First-principles data

Q: What does PBEsol0 give for CsBiSeS (Cm) (remark: doubtful: it includes the strain energy of another functional's geometry)?
A: The energy relative to the composition-weighted average of CsBiSe2 and CsBiS2 in their R3m forms is 5.992 meV atom⁻¹.